First-principles data

Ti-O bond breaking by OH⁻(aq) in TiO2 modeled as a Ti(OH)2F-OTi(OH)3 cluster, hydrolysis in 1 M etchant with 3 extra explicit solvent waters; PBE0-D3(BJ)/SMD//B3LYP-D4 (remark: this method missed its lab check; includes the metal's uptake of water; the metal may hold too few waters; forms with a further bridge, which can be much lower, were left out); Gibbs free energy of the reactant complex relative to the separated reactants at 25 °C: -33.4 kJ/mol; transition-state Gibbs energy with respect to the separated reactants (Ti–O scission, 25 °C): -7.1 kJ/mol
the aqueous cleavage of the Ge-O bond of GeH(SiH3)2-OH (a cluster model of SiGe) by HF2⁻, 3 further explicit waters, etchant at 1 mol/L, associative path; r²SCAN-D4/SMD//B3LYP-D4 (remark: this method missed its lab check); Gibbs free energy of the reactant complex relative to the separated reactants at 25 °C: 15.4 kJ/mol; G(first intermediate, adduct) − G(separated reactants) at 25 °C: 31.9 kJ/mol; relative Gibbs energy of TS2 (2 H transfers, 25 °C, separated reactants = 0): 34.8 kJ/mol; relative free energy at 25 °C of the adduct formed as the second intermediate, with the sum of the isolated reactants set to zero: 20.9 kJ/mol; ΔG of the product complex vs. separated reactants (25 °C): 8.3 kJ/mol
the aqueous oxidation of the Si-Si bond of SiF2-Si on an edge of a ten-atom cage cut from silicon and capped with H, as on a (100) face (a cluster model of silicon) by H2SO5, 3 further explicit waters, etchant at 1 mol/L, its parts already together, multistep oxidation; LC-ωPBE-D3(BJ)/SMD//B3LYP-D4 (remark: this method missed its lab check); Gibbs free energy of the reactant complex relative to the separated reactants at 25 °C: 28.3 kJ/mol; first transition-state free energy with respect to infinitely separated reactants (silicon–oxygen bond formation and hydrogen transfer, 25 °C): 71.4 kJ/mol; ΔG(INT) vs. separated reactants (adduct, 25 °C): 68.7 kJ/mol; ΔG(25 °C) for separated reactants → TS2 (Si–Si and O–O cleavage with Si–O formation and H transfer): 95.6 kJ/mol; ΔG of the product complex vs. separated reactants (25 °C): -496.1 kJ/mol
aqueous-phase scission of the indium–oxygen bond in InCl2(H2O)-OIn(OH)2(H2O) (a molecular model for In2O3) by H3PO4, extra explicit waters: 3, etchant: 1 M, path: new group binds to the metal first; ωB97M-V/SMD//B3LYP-D4 (remark: this method missed its lab check; includes the metal's uptake of water; the metal may hold too few waters; forms with a further bridge, which can be much lower, were left out); Gibbs free energy of the reactant complex relative to the separated reactants at 25 °C: -54.6 kJ/mol; free energy at 25 °C of the intermediate with the bond unbroken and a new non-aqua ligand on the metal centre, relative to the isolated reactants: -100.0 kJ/mol; Gibbs free energy ΔG at 25 °C of the second transition state, in which the In–O bond breaks and H is transferred, referenced to infinitely separated reactants: -63.9 kJ/mol; ΔG of the product complex vs. separated reactants (25 °C): -79.4 kJ/mol
Ge-Si bond breaking by OH⁻(aq) in SiGe modeled as a GeH2(SiH3)-SiH3 cluster, 1 explicit waters beyond the reactants, c(etchant) = 1 mol/L, direct, no adduct; LC-ωPBE-D3(BJ)/SMD//B3LYP-D4 (remark: this method missed its lab check; with so few waters the separated reactants lie too high, so the etchant seems too reactive); Gibbs free energy of the reactant complex relative to the separated reactants at 25 °C: 27.4 kJ/mol; G(TS1) − G(separated reactants) for Ge-O formation and Ge-Si cleavage at 25 °C: 96.4 kJ/mol; G(intermediate) − G(separated reactants) at 25 °C (bond broken, new group on the center): 91.5 kJ/mol; relative Gibbs energy of TS2 (hydrogen transfer, 25 °C, separated reactants as zero): 105.6 kJ/mol; ΔG of the product complex vs. separated reactants (25 °C): 31.8 kJ/mol
reaction of the F⁻ anion with SiH2(GeH3)–GeH3 (model compound for SiGe) that cleaves the Si–Ge linkage in water, no extra explicit H2O, [etchant] = 1 M, associative mechanism; ωB97M-V/C-PCM//B3LYP-D4 (remark: this method missed its lab check; with so few waters the separated reactants lie too high, so the etchant seems too reactive); Gibbs free energy of the reactant complex relative to the separated reactants at 25 °C: 15.7 kJ/mol; ΔG(INT) vs. separated reactants (adduct, 25 °C): -41.7 kJ/mol; ΔG of the product complex vs. separated reactants (25 °C): -15.6 kJ/mol
aqueous-phase scission of the silicon–nitrogen bond in SiF3-NHCH3 (a molecular model for SiCN) by HF, 3 extra explicit H2O, [etchant] = 1 M, associative pathway; r²SCAN-D4/SMD//B3LYP-D4 (remark: this method missed its lab check); Gibbs free energy of the reactant complex relative to the separated reactants at 25 °C: 24.4 kJ/mol; ΔG_TS1 vs. isolated reactants (Si–F bond making plus 2 H transfers, T = 25 °C): 25.2 kJ/mol; G(first intermediate, adduct) − G(separated reactants) at 25 °C: -8.9 kJ/mol; relative free energy at 25 °C of the adduct formed as the second intermediate, with the sum of the isolated reactants set to zero: -66.2 kJ/mol; Gibbs energy of the third activated complex (Si-O bond forming) minus the summed Gibbs energies of the individual reactants at 25 °C: -51.8 kJ/mol; Gibbs energy ΔG at 25 °C of the third intermediate (an adduct) referenced to infinitely separated reactants: -89.9 kJ/mol
the aqueous cleavage of the In-O bond of [In(OH)3-OSi(OH)3]⁻ (a cluster model of a silicate of In) by H2O2 (keeping its O-O bond), 3 further explicit waters, etchant at 1 mol/L, a path on which the metal first binds the new group; r²SCAN-D4/SMD//B3LYP-D4 (remark: this method missed its lab check; includes the metal's uptake of water; the metal may hold too few waters; forms with a further bridge, which can be much lower, were left out); Gibbs free energy of the reactant complex relative to the separated reactants at 25 °C: -27.1 kJ/mol; activation free energy from the separated reactants to the first transition state (In–O bond formation) at 25 °C: -15.5 kJ/mol; relative Gibbs energy of intermediate 1 (bond intact, new group other than H2O on the metal center, 25 °C, separated reactants = 0): -23.1 kJ/mol; relative Gibbs energy of TS2 (2 H transfers, 25 °C, separated reactants = 0): -12.8 kJ/mol; Gibbs free energy change at 25 °C from the separated reactants to the second intermediate, with the bond intact and a new non-water ligand on the metal center: -7.6 kJ/mol